1. orthorhombic ordered Cd0.5Hg0.25Zn0.25Te0.75S0.25 (#25): r2SCAN+D3(BJ)+SOC formation energy from the elements -0.5 eV per atom